[r²SCAN] underdense amorphous InGaZnO4 of density 5.53 g/cm³, O atom (bonded to 1 In, 1 Ga and 1 Zn; 3.64 Å from the defect) at an O vacancy (charge 0; the missing O was bonded to 3 In; nearest metals In at 1.8 Å, In at 2.3 Å, In at 2.3 Å, Ga at 3.6 Å and Zn at 3.6 Å) (remark: such values missed their lab check; a learned potential made the glass): ¹⁷O NMR quadrupolar coupling parameter C_Q = -4.27 MHz, η_Q = 0.75